Computed values

1. ordered Hf₀.₅Zr₀.₅N [P6̄m2]: DFT (PBEsol) lowest optical phonon frequency at Γ (imaginary shown as negative) 156.6 1/cm
2. VTaNbC₃ [P3m1]: WC (remark: doubtful: it includes the strain energy of another functional's geometry) ΔHf -0.57 eV atom⁻¹
3. Pt4Bi7Sb [R3], +3.6% shear strain between [1-100] and [11-20]: DFT (PBE) DOS within ~0.4 eV of EF 0.389 states/eV per atom, strain energy 3.047 meV per atom, stress in shear 0.979 GPa
4. GeHf₂N₄ [P2₁/m]: DFT (LDA) density ρ 8.118 g/cc, average nearest-neighbor distance ⟨dNN⟩ 1.929 Å, unit-cell edge length a 7.858 Å, b lattice parameter 3.325 Å, unit-cell parameter c 8.542 Å, lattice angle β of the conventional cell 117.1 °
5. CdHgZn2S4 [P1], P1 order with 54% unlike pairs: Stillinger-Weber (force field) volume 22.3 Å^3/atom
6. MoHfP₂ [P3̄m1], +3.6% axial strain along [112̄0] at fixed cross-section: optB88-vdW calculated Eg 0.00 eV
7. CeLaCo₂Si₂ [P4mm], -1% (001) biaxial strain: PET-OMat-S (machine-learned potential) strain energy 1.794 meV per atom, avg. in-plane stress (+ = tension) -1.239 GPa
8. Mo₆AlSi [Pm3̄]: DFT (PBE) ΔHf -0.28 eV atom⁻¹